Calculated properties

r2SCAN gives orthorhombic Zr2CoNi (Amm2) (-3% axial strain in the [001] direction) a maximum first-shell bond length around zirconium of 2.724 Å and an average transverse strain of 1.407 %. SG4 predicts that tetragonal Ca2Zr2N5 (P4/mmm) (constrained to the Ba2Zr2N5 lattice) has a bulk modulus B_0 of 66 GPa.